Calculated properties

r²SCAN+D3(BJ) predicts that C₈H₂₆Al₂N₄ (P-1) (-1% biaxial strain in the (001) plane) has a mean electron effective mass of 1.09 electron masses.
r2SCAN predicts that YTaN₂O (C2/m) has a mean electron effective mass of 0.48 electron masses.
r²SCAN+D3(BJ) predicts that AgCN (R3m) (remark: doubtful: it relaxed to a cell whose proportions differ from the given one's by over 8%) has a mean electron effective mass of 0.58 electron masses.
HSE06+D3 predicts that Xe (Fm-3m) (at 2 GPa) has a mean electron effective mass of 0.34 electron masses.
rev-vdW-DF2 gives InGaAlS₃ (Cm) a mean electron effective mass of 0.38 electron masses.
MS2 gives AcInOSe₂ (P4/nmm) a mean electron effective mass of 0.97 electron masses.
PBEsol predicts that SrCuSF (P4/nmm) (-3.6% uniaxial strain along [001]) has a mean electron effective mass of 0.32 electron masses.
HSE06+D3 gives monoclinic benzene (C₆H₆) (P2₁/c) (at 4 GPa) a mean electron effective mass of 1.00 electron masses.
MS-PBEl gives SrHOCl (P63mc) a mean electron effective mass of 0.44 electron masses.
HSEsol gives a sheet of Pb4Se3Te (remark: doubtful) a mean electron effective mass of 0.13 electron masses.
PBEsol predicts that Cd₂Sn₂SiO₈ (C2/m) (at 5 GPa) has a mean electron effective mass of 0.23 electron masses.
SCAN+rVV10 gives PbCd₂ZnSe₄ (Cm) a mean electron effective mass of 0.19 electron masses.
r²SCAN+rVV10 predicts that HfZr₂S₃Se₃ (Cm) (+0.8% biaxial strain in the (001) plane) (remark: doubtful) has a mean electron effective mass of 0.66 electron masses.
r2SCAN predicts that KAlTe₂ (P4₂/m) (-3% biaxial strain in the (001) plane) has a mean electron effective mass of 0.69 electron masses.
r2SCAN gives Pb₃P₂Se₆ (P-3) (-1% uniaxial strain along [1-100]) a mean electron effective mass of 0.42 electron masses.
rev-vdW-DF2 predicts that HgGaBr₄ (P-1) has a mean electron effective mass of 0.99 electron masses.
HSE06+D3(BJ) gives C₁₂H₁₂N₂Te₂ (P-1) (-1.5% uniaxial strain along [001]) a mean electron effective mass of 1.26 electron masses.
PBEsol predicts that Sc3O4At (P4/mmm) has a mean electron effective mass of 0.72 electron masses.
PBEsol predicts that GdVO4 (P2/c) (on the lattice of GdTaO4) has a mean electron effective mass of 2.73 electron masses.
HSE06+D3 gives In₂Ga₂SSe₃ (Pm) (-3.6% biaxial strain in the (001) plane, other dimensions held) a mean electron effective mass of 0.27 electron masses.
r²SCAN+D3(BJ)-ATM gives C₁₂H₁₆CdN₂Se₈ (C2/m) a mean electron effective mass of 1.34 electron masses.
PBEsol predicts that SrTaF₇ (P2₁/m) (remark: doubtful) has a mean electron effective mass of 5.66 electron masses.
TASK gives SrAsP₂ (P-1) a mean electron effective mass of 0.40 electron masses.
WC gives PbH₃BrClF (Pnma) (at 1 GPa) a mean electron effective mass of 1.27 electron masses.
mBJ predicts that Cu₂ScAlSe₄ (I-42m) has a mean electron effective mass of 1.16 electron masses.
r2SCAN predicts that Sr4Ga6O12S (I-43m) (+2.25% biaxial strain in the (001) plane) has a mean electron effective mass of 0.41 electron masses.
r2SCAN predicts that RbLi₂BrCl₂ (Immm) (-0.8% uniaxial strain along [010]) has a mean electron effective mass of 0.41 electron masses.
HLE17 predicts that Y2InGaC2O2 (P3m1) has a mean electron effective mass of 0.75 electron masses.
HSE06 gives InB₂N₃ (P6₃/m) (at 1 GPa) a mean electron effective mass of 0.30 electron masses.
WC gives Ag₂GeS₃ (Cc) a mean electron effective mass of 0.09 electron masses.
HLE17 gives ScZrTaO₆ (P-31c) (remark: doubtful) a mean electron effective mass of 1.67 electron masses.
EV93 predicts that In₂Al₅P₃As₄ (R3m) has a mean electron effective mass of 0.39 electron masses.